## RbZnSb [P-6m2]
PET-OMat-S (machine-learned potential) results
C44: 8.16 GPa
Hill-averaged Poisson ratio: 0.216
longitudinal sound velocity vl (polycrystalline): 3.182 km s⁻¹
polycrystalline transverse sound velocity: 1.916 km s⁻¹
ΘD (elastic): 193.0 K

## Al3BN3Sb [P3m1]
MACE-MPA-0 (machine-learned potential) results
remark: doubtful: the cell is unstable against strain in DFT
C44: 4.08 GPa
Hill-averaged Poisson ratio: 0.398

## ordered Al₁.₅Ga₀.₅S₁.₅Se₁.₅ [R3, rhombohedral]
SevenNet-l3i5 (machine-learned potential) results
C44: 24.75 GPa
Hill-averaged Poisson ratio: 0.335
longitudinal sound velocity vl (polycrystalline): 5.558 km s⁻¹
polycrystalline transverse sound velocity: 2.770 km s⁻¹
ΘD (elastic): 343.3 K

## Ca1 Cd1 Ge1 [P4/nmm, tetragonal]
PET-MAD-S 1.6 (machine-learned potential) results
C44: 33.94 GPa
Hill-averaged Poisson ratio: 0.248
longitudinal sound velocity vl (polycrystalline): 4.239 km s⁻¹
polycrystalline transverse sound velocity: 2.454 km s⁻¹
ΘD (elastic): 282.9 K

## ScInN2 [R3m]
MACE-MPA-0 (machine-learned potential) results
C44: 33.87 GPa
Hill-averaged Poisson ratio: 0.344
longitudinal sound velocity vl (polycrystalline): 5.785 km s⁻¹
polycrystalline transverse sound velocity: 2.824 km s⁻¹
ΘD (elastic): 379.6 K

## PtPdTe4 [P-3m1]
DFT (PBEsol) results
C44: 32.23 GPa
direction-averaged ωp: 5.235 eV
unscreened plasma energy in the basal plane: 5.404 eV
ωp ∥ c: 4.880 eV
directionally averaged resistivity–mean free path product: 13.82 10⁻¹⁶ Ω m²
resistivity–mean free path product in the basal plane: 13.41 10⁻¹⁶ Ω m²

## Ba2 Cd1 F6 [P3̄m1, trigonal]
SevenNet-0+D3(BJ) (machine-learned potential) results
C44: 35.68 GPa
Hill-averaged Poisson ratio: 0.318
longitudinal sound velocity vl (polycrystalline): 4.236 km s⁻¹
polycrystalline transverse sound velocity: 2.188 km s⁻¹
ΘD (elastic): 287.3 K

## Cs1 H1 K1 Sb1 [P3m1, trigonal]
MACE-MPA-0 (machine-learned potential) results
C44: 5.97 GPa
Hill-averaged Poisson ratio: 0.289
longitudinal sound velocity vl (polycrystalline): 2.562 km s⁻¹
polycrystalline transverse sound velocity: 1.395 km s⁻¹
ΘD (elastic): 138.0 K

## Ge1 Pb1 Si4 [P3m1, trigonal]
PET-OMAD-S (machine-learned potential) results
C44: 24.13 GPa
Hill-averaged Poisson ratio: 0.307
longitudinal sound velocity vl (polycrystalline): 4.737 km s⁻¹
polycrystalline transverse sound velocity: 2.502 km s⁻¹
ΘD (elastic): 291.6 K

## Cu1 Mg1 Ru1 Sn1 [F4̄3m, cubic]
BEEF-vdW results
C44: 71.65 GPa
Hill-averaged Poisson ratio: 0.374

## Mo5 Ta2 Ti1 [I4/mmm, tetragonal]
PET-OMat-S (machine-learned potential) results
C44: 42.73 GPa
Hill-averaged Poisson ratio: 0.377
longitudinal sound velocity vl (polycrystalline): 5.073 km s⁻¹
polycrystalline transverse sound velocity: 2.251 km s⁻¹
ΘD (elastic): 298.2 K

## Nb2 Ru1 [P3̄m1, trigonal]
MACE-MPA-0 (machine-learned potential) results
C44: 84.61 GPa
Hill-averaged Poisson ratio: 0.356
longitudinal sound velocity vl (polycrystalline): 5.853 km s⁻¹
polycrystalline transverse sound velocity: 2.771 km s⁻¹
ΘD (elastic): 363.9 K

## MgHg3Se4 [I-42m]
DFT (PBEsol) results
C44: 21.10 GPa
Hill-averaged Poisson ratio: 0.371
longitudinal sound velocity vl (polycrystalline): 3.144 km s⁻¹
polycrystalline transverse sound velocity: 1.423 km s⁻¹
ΘD (elastic): 157.0 K

## MgLaAgIn [F-43m]
DFT (PBEsol) results
C44: 26.13 GPa
Hill-averaged Poisson ratio: 0.345
longitudinal sound velocity vl (polycrystalline): 3.637 km s⁻¹
polycrystalline transverse sound velocity: 1.769 km s⁻¹
ΘD (elastic): 205.0 K

## W1 Zr4 [I4/m, tetragonal]
PET-OMat-S (machine-learned potential) results
C44: 19.59 GPa
Hill-averaged Poisson ratio: 0.375
longitudinal sound velocity vl (polycrystalline): 3.766 km s⁻¹
polycrystalline transverse sound velocity: 1.684 km s⁻¹
ΘD (elastic): 202.9 K

## HgSc2Se4 [P-42m]
PET-OMat-S (machine-learned potential) results
C44: 10.02 GPa
Hill-averaged Poisson ratio: 0.353
longitudinal sound velocity vl (polycrystalline): 2.717 km s⁻¹
polycrystalline transverse sound velocity: 1.295 km s⁻¹
ΘD (elastic): 138.8 K